Crystal	Space group	Functional	Volume [Å³ per atom]
ZnLi$_2$SiS$_4$	Pc	r2SCAN+rVV10	19.2
Zr$_2$SeS$_2$	C2/m	r2SCAN+rVV10	21.2